{"compound": "AgMo₂O₈Rh", "space_group": "P3̄m1, #164", "method": "r2SCAN", "electron density-of-states effective mass [m_0]": 14, "NC (300 K) [cm⁻³]": 1.3e+21, "gap to the next-higher conduction band [eV]": 0.07, "hole eff. mass [m_0]": 2.8, "DOS effective mass m*_DOS (holes) [m_0]": 6.8, "effective DOS Nv (T = 300 K) [cm⁻³]": 4.4e+20}
{"compound": "BaCoNa₂O₈V₂", "space_group": "P3̄, #147", "method": "r²SCAN+U", "electron density-of-states effective mass [m_0]": 2.1, "NC (300 K) [cm⁻³]": 7.6e+19, "energy difference from the first conduction band to the next with the same spin [eV]": 0.45, "energy offset to the CBM of the other spin channel [eV]": 0.45, "hole eff. mass [m_0]": 3.8, "DOS effective mass m*_DOS (holes) [m_0]": 2.5}
{"compound": "BrHfI₅Rb₂", "space_group": "I4mm, #107", "method": "r²SCAN+rVV10", "electron density-of-states effective mass [m_0]": 3.0, "NC (300 K) [cm⁻³]": 1.3e+20, "gap to the next-higher conduction band [eV]": 0.06, "hole eff. mass [m_0]": 1.0, "DOS effective mass m*_DOS (holes) [m_0]": 2.6, "effective DOS Nv (T = 300 K) [cm⁻³]": 1.1e+20}
{"compound": "Ba2SrO3", "space_group": "P-3m1", "method": "r2SCAN", "electron density-of-states effective mass [m_0]": 1.2, "NC (300 K) [cm⁻³]": 3.4e+19, "gap to the next-higher conduction band [eV]": 1.76, "hole eff. mass [m_0]": 2.2, "DOS effective mass m*_DOS (holes) [m_0]": 7.3, "effective DOS Nv (T = 300 K) [cm⁻³]": 4.9e+20}